Formula  Space group  System  Theory  Remark  Result
orthorhombic Mo₂C (dimolybdenum carbide)  Pbcn  N at a vacancy trap on the Mo sublattice, 5-fold Mo-coordinated N, matrix C moved away from the lattice positions  r2SCAN  -  N vibrational energy ħω (lowest of three modes, frozen host lattice) 53 meV; N vibrational energy ħω (middle of three modes, frozen host lattice) 68 meV; highest vibrational mode energy ħω of N (host atoms fixed) 72 meV
ZnSe (F-43m) with N on 3.12% of the Se sites (6.9×10²⁰ cm⁻³)  -  periodic array of neutral dopants, at the undoped r2SCAN lattice, no spin-orbit coupling  HSE06 on r2SCAN geometries  not checked against measurements  cell volume times rms matrix element of the dopant potential between valence states separated by 0.55 Å⁻¹ and lying 0.19 eV from the band edge 46 eV Å³
an O vacancy near the interface of orthorhombic Hf0.5Zr0.5O2(100) on amorphous SiO2  -  5.9 Å into the orthorhombic Hf0.5Zr0.5O2 from interface 1  HSE06  one site in one model; this method missed its lab check  trap level Et(+2/+1) referenced to EV of orthorhombic Hf₀.₅Zr₀.₅O₂ 3.64 eV; trap level Et(+1/0) referenced to EV of orthorhombic Hf₀.₅Zr₀.₅O₂ 4.08 eV; trap level Et(0/-1) referenced to EV of orthorhombic Hf₀.₅Zr₀.₅O₂ 5.06 eV; trap level Et(-1/-2) referenced to EV of orthorhombic Hf₀.₅Zr₀.₅O₂ 5.14 eV
amorphous In-Ga-Zn oxide (In:Ga:Zn = 1:3:2)  -  O atom (neighbours Ga at 1.83 Å (which has 4 O), Ga at 1.89 Å (4 O), Zn at 2.18 Å (5 O), In at 2.50 Å (6 O); 3.86 Å from the defect) at an O vacancy (charge +2; the missing O was bonded to 3 Ga; nearest metals Ga at 1.9 Å, Ga at 2.1 Å, Ga at 2.4 Å, Ga at 3.3 Å and Ga at 3.3 Å)  r2SCAN with half a core hole  such values missed their lab check; a learned potential made the glass; includes a lasting rearrangement of the glass  defect-induced shift of the same atom's O K-edge onset -0.16 eV; O K-edge absorption centroid shift relative to the same atom without the defect -0.52 eV
amorphous Ru60Si15O25  -  melt-quenched, atoms at rest  PBEsol + Kubo-Greenwood  the same calculation in r2SCAN missed its lab check on glasses; its elements have begun to separate, so it may depend on the cell's size; not fully relaxed; a learned potential made the glass  ρ0 192 μΩ-cm
hydroxylated alpha-Al₂O₃ (0001) carrying 15.3 × 10¹⁴ bridging OH/cm²  -  band of the Al-O stretch of OH bonded to two Al (mixed with the bend of OH bonded to two Al; the lower in wavenumber of 2 such; one mode per cell) at the reacting site after the step O-H* + Hf(MeCp)2Me(OMe) → O-Hf(MeCp)2(OMe)* + CH4, 1.4 nm² supercell  PBEsol  not checked against measurements; the product may have lower forms; less sure, as it couples to atoms that were held  infrared band strength per cell for out-of-plane polarisation 11 km/mol
cubic BN (boron nitride)  F4̄3m  chromium on the boron site (Cr_B), charge +1, spin 1, about Td symmetry, nucleus: N with 3 B at 1.56 Å and 1 Cr at 1.77 Å, 1.77 Å from the atom with the most spin, mean of 4 alike  HSE06  -  p contribution to the site's PAW-sphere spin magnetisation -0.034 electrons
GaP (gallium(III) phosphide)  -  silicon on the gallium site paired with a gallium vacancy (Si_Ga–V_Ga), charge -1, spin 1/2, about C1 symmetry, nucleus: P with 3 Ga at 2.35 Å, with the most spin  DD-PBE0 on HSE06 geometries  the isotropic part lacks core polarization  A_iso(³¹P) 417 MHz; b(³¹P) (A∥ = a + 2b) 186 MHz
one B atom on free-standing monolayer h-BN with a six-atom hole (one ring)  -  -  r2SCAN+rVV10  not checked against measurements; roughly relaxed, and needn't be a minimum or a saddle  energy of the atom held in the neck of the largest channel, relative to the free atom -2.20 eV
a single Mn adatom on Rh(111) under 3% of biaxial compression  -  -  transition-state theory on PBEsol  not checked against measurements  rate constant k_hop(25 °C) per path, easiest direction 2.7e+10 s⁻¹; rate constant k_hop(100 °C) per path, easiest direction 6.5e+10 s⁻¹
elementary step CH₃OH* → CH₂OH* + H* on Cl-covered Mo(110) with 5.3 preadsorbed Cl atoms per nm²  -  1.12 nm² surface supercell  harmonic transition-state theory on rev-vdW-DF2  this method missed its lab check on clean surfaces' barriers; the layer rearranges into a higher form than its reference, and a lower one may exist; the barrier may be too high, as the path starts above the reactants' lowest state  log10 of the reverse rate coefficient in s⁻¹ per surface site at 300 °C, for unit coverages of the reacting species 4.7
capacitor at V = 0 (film: wurtzite Al₀.₆₇Sc₀.₃₃N (0001), both electrodes: TiN (111) with Ti termination)  -  8 cation planes, ordered alloy, zigzag minority-cation chains, rock-salt TiN matched to film, abrupt, single domain, Ta-for-metal swap in the first electrode plane at the top interface, polarized away from the top interface  HSE06 band edges on the r2SCAN+rVV10 line-up  this method missed its lab check; the electrode is strained by up to 5.6%; an electrode reconstructed  Φn (P pointing away from the interface) 1.06 eV; electron Schottky barrier height with polarization pointing toward the interface 2.07 eV; p-type SBH (polarization away from the interface) 3.24 eV; hole SBH at the interface on the head side of the polarization vector 2.23 eV
monoclinic zirconium dioxide  -  gallium on the zirconium site paired with nitrogen on the oxygen site (Ga_Zr–N_O), lowest-energy structure taken separately for each charge  r2SCAN  not checked against measurements  lowest diagonal component of the elastic dipole tensor in its principal axes, for charge state +4 and a Fermi level at the valence band edge (positive if it swells the crystal) -0.9 eV; middle of the three eigenvalues of the elastic dipole P, charge state q = +4, Fermi level pinned at the VBM, P > 0 for expansion 14.5 eV; maximum eigenvalue of the elastic dipole tensor Pij for q = +4 and EF = E_VBM (positive = expansive) 17.1 eV
AlAs (aluminum arsenide)  -  germanium interstitial (Geᵢ), in the energetically most favorable arrangement on its migration route  HSE06  not checked against measurements  relaxation volume for q = +2, EF at the VBM 15.5 Å3; relaxation volume ΔV_rel of the +2 charge state, Fermi energy at the conduction band edge 8.7 Å3
GaN(0001̄) with adsorbed H  -  neutral Y atom on Ga's site, H coverage of 3/4 monolayer, surface supercell of 1.05 nm²  r2SCAN+rVV10  -  average yttrium–host bond length (yttrium in the second atomic layer) 2.20 Å; average Y–host bond length for Y in the sixth atomic layer 2.18 Å
the gas-phase oxidative addition Pt(CH3)2 + PH3 → PtH(CH3)2(PH2)  -  -  ωB97X-D3(BJ)  a species has a lower, rearranged form; a species is a high-lying triplet, not what would really form  Hirshfeld charge of the platinum atom in the product 0.28 e
4H-SiC  P63mc  Os on Si's site, 4H polytype, charge -1, spin 1/2, on the hexagonal site of Si, about Cs symmetry, nucleus: Si with 4 C at 1.85 to 1.90 Å, 3.09 Å from the atom with the most spin, mean of 2 alike  HSE06  -  net unpaired spin inside the atomic Voronoi polyhedron 0.045 electrons; s-orbital spin population in the atom's PAW sphere 0.002 electrons; p contribution to the site's PAW-sphere spin magnetisation 0.002 electrons; d-orbital spin population in the atom's PAW sphere 0.010 electrons
cubic Zn₃MgSe₄  P4̄3m  rhodium on the zinc site (Rh_Zn), chemically ordered alloy  DD-RSH-CAM  -  ZPL energy for hole capture by the -1 charge state 2.49 eV; E_rel (h⁺ capture at q = -1) 0.38 eV; mean energy of the phonons coupled to hole capture by a centre of charge -1 21 meV; lower bound on the electron–phonon coupling strength (Huang–Rhys S) for hole capture at defect charge -1 17.9; classical barrier height Eb for nonradiative h⁺ capture at q = -1 2.93 eV; PL band maximum ħω_max for radiative capture of a VBM hole in charge state -1 2.11 eV
In-Ga-Zn oxide (amorphous, 2:1:3 metal atomic ratio)  -  O atom (bonded to 1 In and 3 Zn; to 1 In and 2 Zn without the defect; 3.65 Å from the defect) at interstitial H (charge -1; as a hydroxyl; nearest metals Zn at 2.5 Å, In at 2.5 Å, Zn at 2.5 Å, Zn at 2.6 Å and In at 2.7 Å)  HSE06 on r2SCAN geometries  such values missed their lab check; a learned potential made the glass; it may ionize in a larger cell; metals trap two of the electrons, and in HSE06 such forms are almost never as stable as charge +1  ¹⁷O quadrupolar coupling constant C_Q -3.34 MHz
amorphous Ga-Zn oxide (Ga:Zn = 1:1)  -  Zn atom (bonded to 4 O; 3.42 Å from the defect) at an O vacancy holding two H (charge 0; as two H on metals; the missing O was bonded to 1 Ga and 2 Zn; nearest metals Ga at 1.8 Å, Zn at 2.0 Å, Zn at 2.1 Å, Zn at 2.8 Å and Zn at 3.7 Å)  HSE06 on r2SCAN geometries  such values missed their lab check; a learned potential made the glass  ⁶⁷Zn C_Q -12.7 MHz
Al3Hf  I4/mmm  free-standing 0.81 nm diameter [100] nanowire, D022 structure, 12 atoms per repeat, as Al9Hf3  r2SCAN  not checked against measurements; magnetic here, unlike the bulk, perhaps spuriously  E − E_bulk per atom at 0 K 1.119 eV atom⁻¹; effective surface energy γ_eff at 0 K (excess energy per nominal area) 2.15 J/m²
nitrogen dangling bond with three Ga neighbours plus an added H atom, near the interface of a HfO₂ on GaN(0001) stack  -  1.3 Å from the HfO₂/N-face GaN(0001̄) interface (interface 2), on the GaN side  HSE06  one site in one model; shallow levels aren't counted; a lower structure may be missing  lowest-energy charge state over the entire GaN bandgap 0.00 e
a single Zn adatom on Ir(100)  -  -  r2SCAN+rVV10  this method missed its lab check on metal adatoms  E_ads (vs. isolated atom, negative = bound) -3.093 eV
monoclinic gallium(III) oxide  -  antimony on the gallium site (Sb_Ga), charge +1, spin 1/2, on the Ga site with 6 O at a mean 2.00 Å, about Cs symmetry, nucleus: O with 3 Ga at 1.89 to 2.12 Å and 1 Sb at 2.17 Å, 2.17 Å from the atom with the most spin, mean of 2 alike  HSE06  this charge is never the stable one  oxygen-17 hyperfine interaction tensor eigenvalue closest to zero -84.4 MHz; principal component of A(¹⁷O) with the second-largest magnitude -84.5 MHz; oxygen-17 hyperfine interaction tensor eigenvalue farthest from zero -127 MHz; core correction A1c to the ¹⁷O Fermi-contact hyperfine coupling 10.3 MHz